Formula, Space group, Case, Theory, Remark, Result
gaseous Te(NH2)(NEt2), -, name: amido(diethylamido)tellurium, G0W0@ωB97X-D3(BJ)//ωB97X-D3(BJ), not checked against measurements, "binding energy of occupied level 8 (counted from the highest, with levels of like energy grouped) 13.8 eV; binding energy of occupied level 9 (counted from the highest, with levels of like energy grouped) 14.5 eV; binding energy of occupied level 10 (counted from the highest, with levels of like energy grouped) 15.4 eV; binding energy of occupied level 11 (counted from the highest, with levels of like energy grouped) 15.8 eV; binding energy of occupied level 12 (counted from the highest, with levels of like energy grouped) 16.1 eV; binding energy of occupied level 13 (counted from the highest, with levels of like energy grouped) 16.5 eV"
reaction Ru(C6H6)(chd)(g) + 6 Al(C2H5)3(g) → RuAl6(s) + 2 C6H6(g) + 9 C2H4(g) + 9 C2H6(g) + H2(g), -, "chd: 1,3-cyclohexadiene", RPBE//rev-vdW-DF2, "this method missed its lab check, putting depositions too far uphill", electronic reaction energy -4.06 eV; reaction free energy with each gas at 1 bar (200 °C) -12.89 eV; reaction free energy with each gas at 1 bar (300 °C) -14.59 eV; reaction free energy with each gas at 1 bar (400 °C) -16.24 eV
bare TiN(100), -, "ordered monolayer of the carboxylic acid C12H22O2 (R-COOH → RCOO* + ½ H2, R = undec-10-enyl), 3.2 molecules per nm², 2 per cell", rev-vdW-DF2, this kind of calculation missed its lab check, "monolayer thickness (from the uncoated surface's top atom to the molecules', not counting H) 11.1 Å"
amorphous Cu₅₀Ta₅₀ with one Ta atom replaced by Ga, -, mean over sites, r²SCAN, not checked against measurements; a learned potential made the glass; only 2 sites gave a value, substitution energy (against bulk Ga and bulk Ta) -0.27 eV
Zr substituted for one Mo atom 0.1 Å beneath the Mo/Si-terminated tetragonal MoSi₂(110) surface, -, -, r2SCAN+rVV10 on rescaled rev-vdW-DF2 geometries, the same calculation in rev-vdW-DF2 missed its lab check on pure metals, "substitution energy (Zr taken from solid Zr, Mo returned to solid Mo) -0.61 eV; segregation energy (from the like site 4.6 Å deep, negative if this site is favored) -1.84 eV"
otherwise clean Ge(001)-2×1, -, "reaction H* + H* → H2(g) (recombinative desorption) at facing atoms of two dimer rows (Ge-H and Sn-H), 2.56 nm² cell", HSE06-D3(BJ)//r2SCAN+rVV10, not checked against measurements, "reaction energy (to the separated products) 0.42 eV; reaction energy (to the adsorbed products, before desorption) 0.42 eV; desorption energy of the gaseous product 0.01 eV"
HfZrO4, Pc, "C on O's site next to Y on Hf's site, polar orthorhombic phase, Hf and Zr in alternate (001) planes, charge 0, spin 1/2, on the O site with 2 Hf and 2 Zr at a mean 2.19 Å, about C1 symmetry, nucleus: Hf with 6 O at 2.07 to 2.24 Å and 1 C at 2.41 Å, 2.41 Å from the atom with the most spin", DD-PBE0 on HSE06 geometries, this charge is never the stable one; the isotropic part lacks core polarization, isotropic ¹⁷⁷Hf hyperfine coupling a 67.4 MHz; axial ¹⁷⁷Hf hyperfine coupling b (A∥ = a + 2b) 6.54 MHz
B–O bond scission via acidic hydrolysis with H₃O⁺(aq) in the B(OH)₂–OSi(OH)₃ cluster model of borosilicate glass, -, "2 further explicit waters, etchant at 1 mol/L, associative path", LC-ωPBE-D3(BJ)/SMD//B3LYP-D4, "this method missed its lab check; probably too high, as the hydronium must stay beside the bond", "Gibbs energy of the reactant complex relative to the separated reactants (25 °C) 23.9 kJ/mol; Gibbs energy of the first transition state relative to the separated reactants (B-O forms, 25 °C) 57.3 kJ/mol; Gibbs energy of the first intermediate relative to the separated reactants (adduct, 25 °C) 45.9 kJ/mol; Gibbs energy of the second intermediate relative to the separated reactants (adduct, 25 °C) 61.6 kJ/mol; Gibbs energy of the third transition state relative to the separated reactants (B-O breaks and H transfer, 25 °C) 63.3 kJ/mol; Gibbs energy of the product complex relative to the separated reactants (25 °C) 33.9 kJ/mol"
CoSi, P213, "interstitial He, under 1 bar of He, if no compound forms", PBEsol on rescaled r2SCAN geometries, not checked against measurements, log10 of the solubility in He atoms per host atom (100 °C) -83.7; log10 of the solubility in He atoms per host atom (400 °C) -49.1; log10 of the solubility in He atoms per host atom (800 °C) -33.0
self-trapped holes (a peroxide at charge +2) in amorphous Ga-Zn oxide (Ga:Zn = 1:2), -, "on atoms within a few Å of an O site at the top of the valence band, originally bonded to Zn at 1.94 Å, Zn at 1.95 Å, Zn at 1.99 Å, Zn at 2.04 Å, Fermi level at the conduction band minimum, against the perfect film", DD-PBE0, "a learned potential made the glass; not checked against measurements, and a related check on crystals missed; a single hole may be bound too weakly; one site in one model", formation energy (charge +1) 3.18 eV
[Zr(OH)₂(H₂O)₆]²⁺ + C₃H₄O₄ = [Zr(C₃H₃O₄)(OH)(H₂O)₄]²⁺ + 3 H₂O (aqueous), -, "ligand, in any protonation state: malonate", r2SCAN-D4/SMD//B3LYP-D4 with 12 explicit outer waters, "not checked against measurements, and ωB97M-V/SMD's mean absolute error on binding constants is 2.5 log units", log10 of the equilibrium constant at 25 °C 3.6
amorphous In-Ga-O with In:Ga = 1:1, -, "In atom (bonded to 6 O at 2.11 to 2.35 Å), defect-free, quenched sample 6", r2SCAN with semicore states, "such values missed their lab check, which had only other elements; a learned potential made the glass", quadrupole coupling C_Q of ¹¹⁵In 285 MHz